## the reaction Rh(EtCp)(chd)* + O* → Rh(EtCp)* + cyclo[CH(O)CH2CH2CHCHCH]* on Rh(111), chd: 1,3-cyclohexadiene
harmonic transition-state theory on r²SCAN+rVV10//rev-vdW-DF2 results
remark: the same calculation in rev-vdW-DF2 missed its lab check on barriers; the path may rise further; only an estimate, as no saddle converged; the slab's lower magnetic state isn't used
log10 of the forward rate constant in s⁻¹ (200 °C, per site at unit coverages): 5.6
log10 of the forward rate constant in s⁻¹ (300 °C, per site at unit coverages): 6.8
log10 of the forward rate constant in s⁻¹ (400 °C, per site at unit coverages): 7.7
log10 of the backward rate constant in s⁻¹ (300 °C, per site at unit coverages): -7.6

## amorphous SiO2 with 4.1 OH per 100 Å² of surface, tetrakis(ethylmethylamido)hafnium adsorbed on a full inhibitor layer of trimethoxy(propyl)silane (bound by Si(nPr)(OMe)3 + H* → SiC5H13O2* + CH4O; 2.8 per nm²), less one molecule per cell,, 1.45 nm² supercell
transition-state theory on optB88-vdW//r²SCAN+rVV10 results
remark: not checked against measurements; crowded by its periodic images; one patch of a glass that a learned potential made; the slab has a lower form; with estimated vibrations
Arrhenius activation energy of molecular desorption (250 °C): 1.53 eV
log10 of the rate constant of molecular desorption in s⁻¹ (150 °C): 2.2
log10 of the rate constant of molecular desorption in s⁻¹ (250 °C): 5.7
log10 of the rate constant of molecular desorption in s⁻¹ (350 °C): 8.1

## dissociative electron attachment to gas-phase HfHF yielding HfH⁻ + F
PBE0-D3(BJ)//ωB97X-D3(BJ) results
remark: not checked against measurements
thermochemical threshold energy at 0 K: 6.29 eV

## reaction BH(AsH3)(g) + e⁻ → B(AsH3)(g) + H⁻(g)
r²SCAN-D4//ωB97X-D3(BJ) results
remark: not checked against measurements; a ground state's spin is unsure; a species has a lower, rearranged form; the neutral has a lower form
thermochemical threshold energy at 0 K: 3.17 eV

## O_i in amorphous InGaZnO4 with a low mass density of 4.75 g/cm³, site of a peroxide dumbbell at defect charge 0, one O lying 1.91 Å from Ga and 2.21 Å from In, its partner 2.06 Å from Zn and 2.22 Å from In
HSE06 results
remark: a learned potential made the glass; not checked against measurements, and a related check on crystals missed; one site in one model
transition level above valence band (0/-2): 1.13 eV

## elementary step CH3C(O)CC(CH)O* + * → CH2C(O)CC(CH)O* + H* on Mo(110)
optB88-vdW//rev-vdW-DF2 results
remark: not checked against measurements
reaction energy (each species adsorbed separately): 0.07 eV

## the gas-phase reaction GeH3(NCO) → GeH3 + NCO
a collision-limit estimate on r²SCAN-D4//PBE0-D3(BJ) results
remark: not checked against measurements
log10 of an upper bound on the high-pressure rate constant in s⁻¹ (200 °C): -25.4
log10 of an upper bound on the high-pressure rate constant in s⁻¹ (300 °C): -17.9
log10 of an upper bound on the high-pressure rate constant in s⁻¹ (400 °C): -12.6

## gas-phase reaction BiH2(NHtBu) → BiH2(NH2) + Me2C=CH2
PBE0-D3(BJ) results
remark: not checked against measurements
reaction enthalpy at 298 K: 69.7 kJ/mol
reaction entropy at 298 K and 1 bar: 184 J/(mol K)

## bare Pt(111), reaction HfCl4 → HfCl3* + Cl* at a full inhibitor layer of (dimethylamino)trimethylsilane (bound by SiMe3(NMe2) → SiC5H14N* + ½ H2; 1.8 per nm²), 1.67 nm² cell, gas at 10 Pa
transition-state theory on optB88-vdW//r²SCAN+rVV10 results
remark: not checked against measurements; from a constrained structure, not a true saddle; the inhibitors move aside, over an unknown barrier; the top may be a constrained point on the way into the layer; with estimated vibrations
Arrhenius activation energy of the reaction from the adsorbed state (250 °C): 0.34 eV
log10 of the rate constant of the reaction from the adsorbed state in s⁻¹ (250 °C): 8.7
log10 of the reverse rate constant in s⁻¹ (250 °C): 4.6
log10 of the forward rate per site in s⁻¹, ignoring the reverse reaction (250 °C): 1.0

## diffusion of V_Ir along the Σ3 (112) symmetric tilt grain boundary with a [1-10] tilt axis in CsCl-type IrAl
GGA-PBEsol results
remark: not checked against measurements
migration barrier (along [1-10]): 3.60 eV
migration barrier (along [11-1]): 3.92 eV
migration barrier in the easiest direction minus the bulk's: -0.98 eV
migration barrier in the easiest direction minus the bulk's, plus the segregation energy: -0.76 eV

## zinc-blende GeSi (space group F-43m), Ru on Si's site, ordered model, neutral, 1e20 defects/cm³
HSE06 (partly with r²SCAN force constants) + T-matrix and Boltzmann transport results
remark: the same calculation in r2SCAN missed its lab check; from a small supercell, whose images affect the defect strongly; the real, disordered material conducts heat much less well
reduction of the lattice thermal conductivity at 300 K: 58 %
added thermal resistivity at 300 K: 10 m K/kW

## the aqueous oxidation of the Si-H bond of Si(SiH3)3-H (a cluster model of silicon) by H2O2 with NH3, 3 further explicit waters, etchant at 1 mol/L, its parts already together, multistep oxidation
LC-ωPBE-D3(BJ)/SMD//B3LYP-D4 results
remark: this method missed its lab check
Gibbs energy of the reactant complex relative to the separated reactants (25 °C): 32.6 kJ/mol
Gibbs energy of the first transition state relative to the separated reactants (Si-O forms, 25 °C): 75.0 kJ/mol
Gibbs energy of the intermediate relative to the separated reactants (adduct, 25 °C): 62.6 kJ/mol
Gibbs energy of the second transition state relative to the separated reactants (H-O forms, Si-H breaks and O-O breaks, 25 °C): 151.4 kJ/mol
Gibbs energy of the product complex relative to the separated reactants (25 °C): -379.5 kJ/mol

## Se vacancy near the interface of h-BN on monolayer WSe2, 1.6 Å inside the 1L-WSe2 from interface 2, site with 3 bonds to W
HSE06+D3(BJ) results
remark: one site in one model; not converged with the cell's size; this method missed its lab check
transition level above valence band of monolayer WSe2 (0/-1): 1.26 eV
transition level below conduction band of monolayer WSe2 (0/-1): 0.49 eV
transition level above valence band of h-BN (0/-1): 2.76 eV
transition level below conduction band of h-BN (0/-1): 2.77 eV

## single interstitial Al atom in a-Nb2O5, +3 charge state, Fermi level at the middle of the gap, averaged over supercells using the most stable site in each
PBEsol on r²SCAN geometries results
remark: not checked against measurements; a learned potential made the glass
solution energy (against bulk Al): -6.10 eV
solution energy (against a free Al atom): -9.91 eV

## amorphous In-Ga-Zn-O (In:Ga:Zn = 1:1:2), Ga atom (with a share of the trapped electrons; neighbours O at 1.91, 1.91 and 2.02 Å; nearest metal In at 2.86 Å; 1.4 Å from the defect) at an O vacancy (charge 0; the missing O was bonded to 1 In, 1 Ga and 1 Zn; nearest metals Ga at 1.4 Å, In at 1.8 Å, Zn at 2.4 Å, Zn at 3.2 Å and Zn at 3.3 Å)
r²SCAN ΔSCF results
remark: not checked against measurements; a learned potential made the glass
core-level Ga 2p binding-energy shift (relative to its element's mean in the defect-free film): -0.46 eV

## perovskite polymorph of CaZrO3, (001) film at +3% biaxial strain, space group Cc, pseudocubic axes a ≤ b
GGA-PBEsol results
remark: the same calculation in r2SCAN+rVV10 missed its lab check; r2SCAN+rVV10 missed a lab check of how strain shifts anatase's soft mode
soft-mode frequency along a: 179 cm-1
soft-mode frequency along b: 179 cm-1
soft-mode frequency along c: 246 cm-1
soft-mode share of the ionic permittivity along a: 0.12
soft-mode share of the ionic permittivity along b: 0.11
soft-mode share of the ionic permittivity along c: 0.32